Computed values

| Compound | Symmetry | Case | Theory | Result |
|---|---|---|---|---|
| orthorhombic CaIrPtSn₄Sr | #38 | +0.5% isotropic strain within the (001) plane | DFT (PBEsol) | density of states within about 0.2 eV of the Fermi level 0.387 states/eV per atom; energy relative to the unstrained cell 0.646 meV/atom; mean in-plane stress, positive in tension 0.846 GPa |
| Ba2Ni2Sn | C2/c | - | DFT (r2SCAN) | density 6.625 g/cm³; mean distance to the nearest neighbour 2.848 Å; lattice constant a 10.15 Å; lattice constant b 6.254 Å; lattice constant c 8.258 Å; β of the conventional cell 102.4 ° |
| HfTa2CrC3 | R3m | - | DFT (PBEsol) | energy of formation -0.57 eV per atom |
| Sr2Mg2ZnGa3Si4 | Cm | - | hybrid DFT (HSE06) | energy of formation -0.22 eV per atom |
| tetragonal Cl₅La₂Na₂Sb | #139 | - | evGW@r²SCAN | calculated band gap 0.52 eV |
| tetragonal F₂NbO | #123 | - | DFT (r2SCAN) | elastic Debye temperature 505.4 K |
| triclinic C₅H₉NSe₃S | #1 | - | r²SCAN+D3(BJ) | energy of formation 0.01 eV per atom |
| Bi2LaAlO6 | P4/mmm | - | DFT (r2SCAN) | density of states within about 0.2 eV of the Fermi level 0.061 states/eV per atom |